| crystal | symmetry | functional | remark | highest zone-center phonon [cm⁻¹] |
|---|---|---|---|---|
| Co<sub>2</sub>MgO<sub>4</sub> | Fd-3m | r2SCAN+U | without LO-TO splitting | 727 |
| Cu<sub>2</sub>BaO<sub>3</sub> | Cmmm | PBEsol+U | without LO-TO splitting | 577 |
| BiLa<sub>2</sub>O<sub>5</sub> | C2 | r2SCAN meta-GGA | without LO-TO splitting | 588 |
| RhGaSe<sub>3</sub> | Pnma | r2SCAN+rVV10 | without LO-TO splitting | 291 |
| HgP2 | P63/mmc | r2SCAN+rVV10 | without LO-TO splitting | 538 |
| Ba<sub>3</sub>GeTe<sub>4</sub> | Pmn2<sub>1</sub> | r2SCAN+rVV10 | has imaginary modes; without LO-TO splitting | 163 |
| Al<sub>2</sub>YN<sub>3</sub> | Cmc2<sub>1</sub> | r2SCAN meta-GGA | without LO-TO splitting | 757 |
| Ti<sub>2</sub>Cu<sub>2</sub>Tb<sub>2</sub>Ba<sub>2</sub>O<sub>11</sub> | P4/mmm | r2SCAN meta-GGA | has imaginary modes; without LO-TO splitting | 761 |
| HfCaSiO<sub>5</sub> | C2/c | r2SCAN meta-GGA | has imaginary modes; without LO-TO splitting | 981 |
| Na<sub>2</sub>C<sub>2</sub>O<sub>4</sub>N<sub>8</sub>·3H<sub>2</sub>O | C2 | r2SCAN meta-GGA | without LO-TO splitting | 3701 |
| AuCaAs | P6<sub>3</sub>/mmc | r2SCAN meta-GGA | without LO-TO splitting | 229 |
| VCu<sub>3</sub>Ba<sub>2</sub>S<sub>6</sub> | C2/c | r2SCAN meta-GGA | without LO-TO splitting | 489 |
| CaCu3Sn4O12 | Im-3 | r2SCAN meta-GGA | without LO-TO splitting | 691 |
| MgCN<sub>2</sub> | R-3m | r2SCAN meta-GGA | without LO-TO splitting | 2140 |
| C4H6O7Sr | P21 | r2SCAN+rVV10 | without LO-TO splitting | 3762 |
| MgSrO<sub>2</sub> | Pnma | r2SCAN meta-GGA | without LO-TO splitting | 674 |